First-principles data

PET-OMat-S (machine-learned potential) run on Rb2PdCdHgCl8 (Cm, #8) finished: highest zone-center phonon frequency of the computed cell = 331.0 cm^-1
PET-OMat-S (machine-learned potential) run on Zr2TiV3O2 (Imm2, #44) finished: highest zone-center phonon frequency of the computed cell = 475.1 cm^-1
PBEsol run on ordered Mg0.25Hg0.75Te (P-43m, #215) finished: highest zone-center phonon frequency of the computed cell = 240.6 cm^-1, energy relative to the composition-weighted average of HgTe and MgTe in their F-43m forms = 12.73 meV/atom
r2SCAN+D3(BJ) run on Ta2O5 (Pmmn, #59), +4.5% biaxial strain parallel to (001) finished: highest zone-center phonon frequency of the computed cell = 841.9 cm^-1, strain energy = 87.75 meV/atom, half-trace of the in-plane stress tensor (compression negative) = 20.89 GPa
r2SCAN run on BaCN2 (R-3m) finished: highest zone-center phonon frequency of the computed cell = 2033 cm^-1
r2SCAN run on Bi2ScAlO6 (R3, #146) finished: highest zone-center phonon frequency of the computed cell = 714.3 cm^-1, energy relative to the composition-weighted average of BiAlO3 and BiScO3 in their R3c forms = 8.499 meV/atom
LDA run on NaAgLiSb (P63mc, #186) finished: highest zone-center phonon frequency of the computed cell = 344.4 cm^-1
r2SCAN run on Mg3HgS2Se2 (Pmm2, #25) finished: highest zone-center phonon frequency of the computed cell = 343.6 cm^-1
PBEsol run on ordered NaBr0.25Cl0.75 (Pm-3m, #221) finished: highest zone-center phonon frequency of the computed cell = 196.5 cm^-1, energy relative to the composition-weighted average of NaBr and NaCl in their Fm-3m forms = 9.266 meV/atom
r2SCAN+D3(BJ) run on Cs2NaAlBr6 (Fm-3m) finished: highest zone-center phonon frequency of the computed cell = 281.6 cm^-1
r2SCAN+D3(BJ)-ATM run on SrAlSiO4F (C2/c, #15) finished: highest zone-center phonon frequency of the computed cell = 948.1 cm^-1
r2SCAN run on LaCoPtAs2 (I-4m2, #119) (remark: doubtful) finished: highest zone-center phonon frequency of the computed cell = 230.4 cm^-1
PBEsol run on BaAl2Se4 (Cccm, #66) finished: highest zone-center phonon frequency of the computed cell = 425.1 cm^-1
PBEsol run on HfZr3Ir4As4 (P-43m) finished: highest zone-center phonon frequency of the computed cell = 249.3 cm^-1, energy relative to the composition-weighted average of ZrIrAs and HfIrAs in their F-43m forms = -0.374 meV/atom
r2SCAN run on Li2Ag2SeS (Pm, #6) finished: highest zone-center phonon frequency of the computed cell = 403.3 cm^-1, energy relative to the composition-weighted average of LiAgS and LiAgSe in their Pmn21 forms = 3.362 meV/atom
PET-OMAD-S (machine-learned potential) run on ZrTaNb2Ge2 (P4mm, #99) finished: highest zone-center phonon frequency of the computed cell = 289.8 cm^-1